InGaAl2P4 (P-42m), +1.6% uniaxial strain along [001]
functional: PBEsol on HSE06 bands with spin–orbit coupling
300 K electron mobility averaged over x, y and z: 224.6 cm² V⁻¹ s⁻¹
μe along the stress axis at 300 K: 264.9 cm² V⁻¹ s⁻¹
mean transverse electron mobility (⊥ to the loading axis, 300 K): 204.5 cm² V⁻¹ s⁻¹
μh (300 K, directional average): 169.9 cm² V⁻¹ s⁻¹
hole mobility parallel to the applied stress at 300 K: 155.9 cm² V⁻¹ s⁻¹
mean transverse hole mobility μh (⊥ loading axis, T = 300 K): 176.9 cm² V⁻¹ s⁻¹

rock-salt ZnO (Fm-3m), -1.5% uniaxial strain along [001]
functional: PBEsol on HSE06 bands with spin–orbit coupling
300 K electron mobility averaged over x, y and z: 380.6 cm² V⁻¹ s⁻¹
μe along the stress axis at 300 K: 392.6 cm² V⁻¹ s⁻¹
mean transverse electron mobility (⊥ to the loading axis, 300 K): 374.5 cm² V⁻¹ s⁻¹
measured: unstrained ZnO (wurtzite, P63mc): electron mobility 200 cm²/(V s) (bulk)

indium(II) oxide (I4/mmm, tetragonal)
functional: PBEsol on HSE06 bands with spin–orbit coupling
300 K electron mobility averaged over x, y and z: 651.2 cm² V⁻¹ s⁻¹
μe,ab (300 K): 447.8 cm² V⁻¹ s⁻¹
μe along c at 300 K: 1058 cm² V⁻¹ s⁻¹
μh (300 K, directional average): 75.22 cm² V⁻¹ s⁻¹
in-plane (ab) hole mobility at 300 K: 7.822 cm² V⁻¹ s⁻¹
out-of-plane (c-axis) hole mobility at 300 K: 210.0 cm² V⁻¹ s⁻¹

GaAl2BN4 (I-4), at 6 GPa
functional: PBEsol on HSE06 bands with spin–orbit coupling
300 K electron mobility averaged over x, y and z: 571.9 cm² V⁻¹ s⁻¹
μe,ab (300 K): 641.9 cm² V⁻¹ s⁻¹
μe along c at 300 K: 432.0 cm² V⁻¹ s⁻¹
μh (300 K, directional average): 81.34 cm² V⁻¹ s⁻¹
in-plane (ab) hole mobility at 300 K: 81.51 cm² V⁻¹ s⁻¹

In2AlN3 (P-3m1, trigonal)
functional: PBEsol on HSE06 bands with spin–orbit coupling
300 K electron mobility averaged over x, y and z: 1317 cm² V⁻¹ s⁻¹
μe,ab (300 K): 1262 cm² V⁻¹ s⁻¹
μe along c at 300 K: 1428 cm² V⁻¹ s⁻¹
mean μe in the strained plane at 300 K: 1262 cm² V⁻¹ s⁻¹
μe at 300 K (⊥ strained plane): 1428 cm² V⁻¹ s⁻¹
μh (300 K, directional average): 70.18 cm² V⁻¹ s⁻¹

MoN2 (P-6m2)
functional: PBEsol on HSE06 bands with spin–orbit coupling
300 K electron mobility averaged over x, y and z: 854.7 cm² V⁻¹ s⁻¹
μe,ab (300 K): 998.6 cm² V⁻¹ s⁻¹
μe along c at 300 K: 566.8 cm² V⁻¹ s⁻¹
mean μe in the strained plane at 300 K: 998.6 cm² V⁻¹ s⁻¹
μe at 300 K (⊥ strained plane): 566.8 cm² V⁻¹ s⁻¹
μh (300 K, directional average): 2990 cm² V⁻¹ s⁻¹

pseudocubic Si3P4 (P-43m, cubic), biaxial ε∥ = +0.75%, (110) plane
functional: PBEsol on HSE06 bands with spin–orbit coupling
remark: doubtful
300 K electron mobility averaged over x, y and z: 276.2 cm² V⁻¹ s⁻¹
mean μe in the strained plane at 300 K: 305.1 cm² V⁻¹ s⁻¹

zinc tin diphosphide (P-4m2, tetragonal), biaxial ε∥ = -1%, (001) plane
functional: PBEsol on HSE06 bands with spin–orbit coupling
300 K electron mobility averaged over x, y and z: 1227 cm² V⁻¹ s⁻¹
mean μe in the strained plane at 300 K: 1181 cm² V⁻¹ s⁻¹
μe at 300 K (⊥ strained plane): 1319 cm² V⁻¹ s⁻¹
μh (300 K, directional average): 301.8 cm² V⁻¹ s⁻¹
mean μp within the strained plane at T = 300 K: 304.2 cm² V⁻¹ s⁻¹
μh (300 K, perpendicular to the strained plane): 297.0 cm² V⁻¹ s⁻¹
measured: unstrained ZnSnP2 (chalcopyrite, I-42d): hole mobility 55 cm²/(V s)

Si3Ge2Sn (I-4m2)
functional: PBEsol on HSE06 bands with spin–orbit coupling
remark: doubtful
300 K electron mobility averaged over x, y and z: 660.2 cm² V⁻¹ s⁻¹
μe,ab (300 K): 955.1 cm² V⁻¹ s⁻¹
μe along c at 300 K: 70.54 cm² V⁻¹ s⁻¹
μe along the stress axis at 300 K: 70.54 cm² V⁻¹ s⁻¹
mean transverse electron mobility (⊥ to the loading axis, 300 K): 955.1 cm² V⁻¹ s⁻¹

magnesia (Fm-3m, cubic)
functional: PBEsol on HSE06 bands with spin–orbit coupling
300 K electron mobility averaged over x, y and z: 320.2 cm² V⁻¹ s⁻¹
μe along the stress axis at 300 K: 320.2 cm² V⁻¹ s⁻¹
mean transverse electron mobility (⊥ to the loading axis, 300 K): 320.2 cm² V⁻¹ s⁻¹
measured: electron mobility 10 cm²/(V s)

RbLi2As (R-3m, rhombohedral)
functional: PBEsol on HSE06 bands with spin–orbit coupling
300 K electron mobility averaged over x, y and z: 127.0 cm² V⁻¹ s⁻¹
μe,ab (300 K): 112.1 cm² V⁻¹ s⁻¹
μe along c at 300 K: 156.6 cm² V⁻¹ s⁻¹
μh (300 K, directional average): 27.79 cm² V⁻¹ s⁻¹
in-plane (ab) hole mobility at 300 K: 39.82 cm² V⁻¹ s⁻¹
out-of-plane (c-axis) hole mobility at 300 K: 3.727 cm² V⁻¹ s⁻¹

GaBNP (P3m1, trigonal), pressurized to 4 GPa
functional: PBEsol on HSE06 bands with spin–orbit coupling
300 K electron mobility averaged over x, y and z: 1088 cm² V⁻¹ s⁻¹
μe,ab (300 K): 944.1 cm² V⁻¹ s⁻¹
μe along c at 300 K: 1375 cm² V⁻¹ s⁻¹
μh (300 K, directional average): 228.5 cm² V⁻¹ s⁻¹
in-plane (ab) hole mobility at 300 K: 299.0 cm² V⁻¹ s⁻¹
out-of-plane (c-axis) hole mobility at 300 K: 87.49 cm² V⁻¹ s⁻¹

zinc-blende BeS (F-43m)
functional: PBEsol on HSE06 bands with spin–orbit coupling
300 K electron mobility averaged over x, y and z: 507.8 cm² V⁻¹ s⁻¹
mean μe in the strained plane at 300 K: 507.8 cm² V⁻¹ s⁻¹
μe at 300 K (⊥ strained plane): 507.8 cm² V⁻¹ s⁻¹
μh (300 K, directional average): 138.3 cm² V⁻¹ s⁻¹
mean μp within the strained plane at T = 300 K: 138.3 cm² V⁻¹ s⁻¹
μh (300 K, perpendicular to the strained plane): 138.3 cm² V⁻¹ s⁻¹

SnSi3 (Pmmn)
functional: PBEsol on HSE06 bands with spin–orbit coupling
remark: doubtful
300 K electron mobility averaged over x, y and z: 490.1 cm² V⁻¹ s⁻¹
μe along the stress axis at 300 K: 336.9 cm² V⁻¹ s⁻¹
mean transverse electron mobility (⊥ to the loading axis, 300 K): 566.7 cm² V⁻¹ s⁻¹
μh (300 K, directional average): 3021 cm² V⁻¹ s⁻¹
hole mobility parallel to the applied stress at 300 K: 504.0 cm² V⁻¹ s⁻¹
mean transverse hole mobility μh (⊥ loading axis, T = 300 K): 4279 cm² V⁻¹ s⁻¹

Ga2AlPAs2 (P3m1, trigonal), pressurized to 8 GPa
functional: PBEsol on HSE06 bands with spin–orbit coupling
300 K electron mobility averaged over x, y and z: 376.7 cm² V⁻¹ s⁻¹
μe,ab (300 K): 390.3 cm² V⁻¹ s⁻¹
μe along c at 300 K: 349.5 cm² V⁻¹ s⁻¹
μh (300 K, directional average): 640.1 cm² V⁻¹ s⁻¹
in-plane (ab) hole mobility at 300 K: 869.9 cm² V⁻¹ s⁻¹
out-of-plane (c-axis) hole mobility at 300 K: 180.7 cm² V⁻¹ s⁻¹

LiScPtSn (F-43m, cubic), biaxial ε∥ = +3%, (001) plane
functional: PBEsol on HSE06 bands with spin–orbit coupling
300 K electron mobility averaged over x, y and z: 26.43 cm² V⁻¹ s⁻¹
mean μe in the strained plane at 300 K: 34.31 cm² V⁻¹ s⁻¹
μe at 300 K (⊥ strained plane): 10.66 cm² V⁻¹ s⁻¹
μh (300 K, directional average): 155.5 cm² V⁻¹ s⁻¹
mean μp within the strained plane at T = 300 K: 154.5 cm² V⁻¹ s⁻¹
μh (300 K, perpendicular to the strained plane): 157.6 cm² V⁻¹ s⁻¹